DFT results

## In-Zn-O in the amorphous phase (In:Zn at. ratio 5:1), O atom (bonded to 3 In and 1 Zn at 1.99 to 2.37 Å) (the higher in coupling of 2 such), defect-free, melt-quenched sample 6
HSE06 on r²SCAN geometries results
remark: such values missed their lab check; a learned potential made the glass; the sign means little, as η is near 1
quadrupole coupling C_Q of ¹⁷O: -3.42 MHz

## Ga-Zn-O in the amorphous phase (Ga:Zn at. ratio 5:1), O atom (bonded to 2 Ga and 1 Zn; 2.71 Å from the defect) at an O vacancy holding one H (charge -1; as H on metal; the missing O was bonded to 3 Ga; nearest metals Ga at 1.6 Å, Ga at 2.1 Å, Ga at 2.2 Å, Zn at 3.2 Å and Ga at 3.6 Å)
r2SCAN meta-GGA results
remark: such values missed their lab check; a learned potential made the glass; metals trap two of the electrons
quadrupole coupling C_Q of ¹⁷O: 5.79 MHz
field-gradient asymmetry η: 0.43

## amorphous Ga-Zn oxide (Ga:Zn = 2:1), O atom (bonded to 3 Ga; 2.63 Å from the defect) at an O vacancy holding one H (charge -1; as H on metal; the missing O was bonded to 2 Ga and 2 Zn; nearest metals Ga at 1.8 Å, Zn at 2.1 Å, Zn at 2.1 Å, Ga at 2.4 Å and Ga at 3.3 Å)
r2SCAN meta-GGA results
remark: such values missed their lab check; a learned potential made the glass; metals trap two of the electrons; includes a lasting rearrangement of the glass
quadrupole coupling C_Q of ¹⁷O: 6.09 MHz
field-gradient asymmetry η: 0.08

## Ga-Zn-O in the amorphous phase (Ga:Zn at. ratio 1:5), O atom (bonded to 1 Ga and 3 Zn; 2.86 Å from the defect) at an O vacancy holding one H (charge +1; as H on metal; the missing O was bonded to 1 Ga and 2 Zn; nearest metals Zn at 1.7 Å, Zn at 1.9 Å, Ga at 2.4 Å, Zn at 2.8 Å and Zn at 2.8 Å)
r2SCAN meta-GGA results
remark: such values missed their lab check; a learned potential made the glass
quadrupole coupling C_Q of ¹⁷O: -3.22 MHz
field-gradient asymmetry η: 0.86

## In-Ga-O in the amorphous phase (In:Ga at. ratio 1:5), O atom (bonded to 3 Ga; 3.14 Å from the defect) at an O vacancy (charge 0; the missing O was bonded to 3 Ga; nearest metals Ga at 1.4 Å, Ga at 1.7 Å, Ga at 2.1 Å, Ga at 3.1 Å and Ga at 3.6 Å)
r2SCAN meta-GGA results
remark: such values missed their lab check; a learned potential made the glass
quadrupole coupling C_Q of ¹⁷O: 5.73 MHz
field-gradient asymmetry η: 0.17

## amorphous In-Ga-Zn oxide (In:Ga:Zn = 5:1:6), O atom (bonded to 1 In, 1 Ga and 2 Zn; 2.88 Å from the defect) at interstitial H (charge -1; as a hydroxyl; nearest metals Zn at 2.3 Å, In at 2.5 Å, Ga at 2.8 Å, In at 3.0 Å and Zn at 3.2 Å)
HSE06 on r²SCAN geometries results
remark: such values missed their lab check; a learned potential made the glass; it may ionize in a larger cell; metals trap two of the electrons, and in HSE06 such forms are almost never as stable as charge +1; includes a lasting rearrangement of the glass
quadrupole coupling C_Q of ¹⁷O: -2.22 MHz

## amorphous mixed oxide of indium, gallium and zinc in the atomic proportions 2:1:3, O atom (bonded to 2 In and 2 Ga; 3.49 Å from the defect) at an O vacancy holding one H (charge -1; as H on metal; the missing O was bonded to 2 In, 1 Ga and 1 Zn; nearest metals In at 1.8 Å, In at 2.2 Å, Ga at 2.4 Å, Zn at 2.8 Å and Zn at 3.4 Å)
LAK on r²SCAN geometries results
remark: such values missed their lab check; a learned potential made the glass; it may ionize in a larger cell; metals trap two of the electrons, and in HSE06 such forms are almost never as stable as charge +1; includes a lasting rearrangement of the glass
quadrupole coupling C_Q of ¹⁷O: -1.36 MHz

## amorphous mixed oxide of indium, gallium and zinc in the atomic proportions 1:3:2, O atom (bonded to 1 Ga and 2 Zn; 2.89 Å from the defect) at interstitial H (charge +1; as a hydroxyl; nearest metals Zn at 2.3 Å, Ga at 2.3 Å, Zn at 2.8 Å, Ga at 2.9 Å and Ga at 3.0 Å)
LAK on r²SCAN geometries results
remark: such values missed their lab check; a learned potential made the glass; includes a lasting rearrangement of the glass
quadrupole coupling C_Q of ¹⁷O: -2.64 MHz

## am-Ga2O3, O atom (bonded to 3 Ga at 1.85 to 2.00 Å) (the higher in coupling of 2 such), defect-free, melt-quenched sample 5
HSE06 on r²SCAN geometries results
remark: such values missed their lab check; a learned potential made the glass
quadrupole coupling C_Q of ¹⁷O: 6.42 MHz

## Ga-Zn-O in the amorphous phase (Ga:Zn at. ratio 1:1), O atom (bonded to 2 Ga and 1 Zn; 3.16 Å from the defect) at interstitial H (charge -1; as H on metal; nearest metals Zn at 1.6 Å, Ga at 1.8 Å, Zn at 2.4 Å, Ga at 3.0 Å and Zn at 3.1 Å)
r2SCAN meta-GGA results
remark: such values missed their lab check; a learned potential made the glass; usually not the lowest form at this charge
quadrupole coupling C_Q of ¹⁷O: 4.93 MHz
field-gradient asymmetry η: 0.48

## amorphous mixed oxide of indium, gallium and zinc in the atomic proportions 1:3:6, O atom (bonded to 1 Ga and 2 Zn; 2.55 Å from the defect) at an O vacancy holding two H (charge +2; as one H on metal and a hydroxyl; the missing O was bonded to 2 Ga and 1 Zn; nearest metals Ga at 1.8 Å, Ga at 1.9 Å, Zn at 2.6 Å, Zn at 3.2 Å and Ga at 3.4 Å)
LAK on r²SCAN geometries results
remark: such values missed their lab check; a learned potential made the glass
quadrupole coupling C_Q of ¹⁷O: 3.93 MHz

## amorphous In-Zn oxide (In:Zn = 1:5), O atom (bonded to 1 In and 3 Zn; 2.87 Å from the defect) at an O vacancy (charge +2; the missing O was bonded to 2 In and 2 Zn; nearest metals Zn at 2.0 Å, In at 2.4 Å, Zn at 2.6 Å, In at 2.9 Å and Zn at 3.3 Å)
HSE06 on r²SCAN geometries results
remark: such values missed their lab check; a learned potential made the glass
quadrupole coupling C_Q of ¹⁷O: -3.28 MHz

## amorphous mixed oxide of indium, gallium and zinc in the atomic proportions 2:3:1, O atom (bonded to 2 In and 1 Ga; 2.52 Å from the defect) at an O vacancy holding two H (charge 0; as two H on metals; the missing O was bonded to 1 In, 2 Ga and 1 Zn; nearest metals Ga at 2.0 Å, Ga at 2.2 Å, In at 2.3 Å, Zn at 2.8 Å and Ga at 3.4 Å)
LAK on r²SCAN geometries results
remark: such values missed their lab check; a learned potential made the glass
quadrupole coupling C_Q of ¹⁷O: 3.08 MHz

## amorphous mixed oxide of indium, gallium and zinc in the atomic proportions 1:4:1, O atom (bonded to 2 In and 1 Ga; 3.52 Å from the defect) at interstitial H (charge -1; as a hydroxyl; nearest metals Ga at 2.5 Å, Ga at 2.6 Å, In at 2.8 Å, Ga at 2.8 Å and Ga at 3.6 Å)
LAK on r²SCAN geometries results
remark: such values missed their lab check; a learned potential made the glass; metals trap two of the electrons, and in HSE06 such forms are almost never as stable as charge +1
quadrupole coupling C_Q of ¹⁷O: 4.43 MHz

## In-Ga-O in the amorphous phase (In:Ga at. ratio 1:2), O atom (bonded to 2 In and 1 Ga; 2.39 Å from the defect) at interstitial H (charge -1; as H on metal; nearest metals Ga at 1.8 Å, In at 2.0 Å, In at 2.7 Å, Ga at 3.2 Å and In at 3.4 Å)
HSE06 on r²SCAN geometries results
remark: such values missed their lab check; a learned potential made the glass; usually not the lowest form at this charge
quadrupole coupling C_Q of ¹⁷O: 4.42 MHz

## amorphous mixed oxide of indium, gallium and zinc in the atomic proportions 3:2:1, O atom (bonded to 2 In and 2 Zn; 3.71 Å from the defect) at an O vacancy holding one H (charge -1; as H on metal; the missing O was bonded to 2 In, 1 Ga and 1 Zn; nearest metals Ga at 1.9 Å, Zn at 2.1 Å, In at 2.2 Å, In at 2.4 Å and In at 3.6 Å)
r2SCAN meta-GGA results
remark: such values missed their lab check; a learned potential made the glass; it may ionize in a larger cell; metals trap two of the electrons, and in HSE06 such forms are almost never as stable as charge +1
quadrupole coupling C_Q of ¹⁷O: -1.72 MHz
field-gradient asymmetry η: 0.54

## amorphous mixed oxide of indium, gallium and zinc in the atomic proportions 2:1:1, O atom (bonded to 2 In and 2 Zn; 2.09 Å from the defect) at interstitial H (charge -1; as a hydroxyl; nearest metals Ga at 2.2 Å, Zn at 2.3 Å, In at 2.4 Å, In at 3.0 Å and In at 3.0 Å)
LAK on r²SCAN geometries results
remark: such values missed their lab check; a learned potential made the glass; it may ionize in a larger cell; metals trap two of the electrons, and in HSE06 such forms are almost never as stable as charge +1; the sign means little, as η is near 1
quadrupole coupling C_Q of ¹⁷O: 2.23 MHz

## am-InGaZnO4, O atom (bonded to 2 In and 2 Zn; 2.99 Å from the defect) at an O vacancy with one H 4.1 Å away (charge -1; as H on metal; the missing O was bonded to 2 Ga and 1 Zn; the metals nearest to the vacant site are In at 2.0 Å, In at 2.1 Å, In at 2.4 Å, Ga at 2.8 Å and Ga at 3.5 Å)
LAK on r²SCAN geometries results
remark: such values missed their lab check; a learned potential made the glass; it may ionize in a larger cell; metals trap two of the electrons, and in HSE06 such forms are almost never as stable as charge +1
quadrupole coupling C_Q of ¹⁷O: -3.35 MHz

## amorphous In-Ga-Zn oxide (In:Ga:Zn = 1:1:2), O atom (bonded to 2 Ga and 1 Zn; 2.80 Å from the defect) at an O vacancy holding two H (charge +2; as one H on metal and a hydroxyl; the missing O was bonded to 1 Ga and 2 Zn; nearest metals Ga at 1.9 Å, Zn at 2.0 Å, Zn at 2.5 Å, Ga at 3.3 Å and Zn at 3.4 Å)
LAK on r²SCAN geometries results
remark: such values missed their lab check; a learned potential made the glass
quadrupole coupling C_Q of ¹⁷O: 4.85 MHz

## amorphous mixed oxide of indium, gallium and zinc in the atomic proportions 4:1:1, O atom (bonded to 2 In, 1 Ga and 1 Zn; 3.15 Å from the defect) at interstitial H (charge -1; as H on metal; nearest metals Zn at 1.7 Å, In at 1.8 Å, Ga at 2.8 Å, In at 3.3 Å and In at 3.4 Å)
LAK on r²SCAN geometries results
remark: such values missed their lab check; a learned potential made the glass; usually not the lowest form at this charge
quadrupole coupling C_Q of ¹⁷O: -1.47 MHz

## amorphous In-Ga-Zn oxide (In:Ga:Zn = 2:1:2), O atom (bonded to 3 In and 1 Zn; 2.91 Å from the defect) at interstitial H (charge +1; as a hydroxyl; nearest metals In at 2.6 Å, Zn at 2.7 Å, In at 2.7 Å, Ga at 2.7 Å and In at 3.0 Å)
HSE06 on r²SCAN geometries results
remark: such values missed their lab check; a learned potential made the glass
quadrupole coupling C_Q of ¹⁷O: 2.32 MHz

## In-Ga-O in the amorphous phase (In:Ga at. ratio 2:1), O atom (bonded to 2 In and 1 Ga; 2.82 Å from the defect) at an O vacancy holding one H (charge +1; as H on metal; the missing O was bonded to 2 In and 1 Ga; nearest metals Ga at 1.9 Å, In at 2.1 Å, In at 2.4 Å, Ga at 3.0 Å and In at 3.1 Å)
r2SCAN meta-GGA results
remark: such values missed their lab check; a learned potential made the glass
quadrupole coupling C_Q of ¹⁷O: 5.74 MHz
field-gradient asymmetry η: 0.29

## In-Ga-O in the amorphous phase (In:Ga at. ratio 1:1), O atom (bonded to 2 In and 1 Ga; 2.63 Å from the defect) at an O vacancy holding two H (charge +2; as one H on metal and a hydroxyl; the missing O was bonded to 2 In and 2 Ga; nearest metals Ga at 2.0 Å, In at 2.3 Å, Ga at 2.3 Å, In at 3.0 Å and In at 3.3 Å)
HSE06 on r²SCAN geometries results
remark: such values missed their lab check; a learned potential made the glass
quadrupole coupling C_Q of ¹⁷O: 6.25 MHz

## amorphous mixed oxide of indium, gallium and zinc in the atomic proportions 3:1:1, O atom (bonded to 2 In and 1 Ga; 3.14 Å from the defect) at an O vacancy (charge 0; the missing O was bonded to 3 In; nearest metals In at 1.7 Å, In at 1.9 Å, In at 2.0 Å, In at 3.6 Å and Zn at 3.7 Å)
HSE06 on r²SCAN geometries results
remark: such values missed their lab check; a learned potential made the glass
quadrupole coupling C_Q of ¹⁷O: 4.88 MHz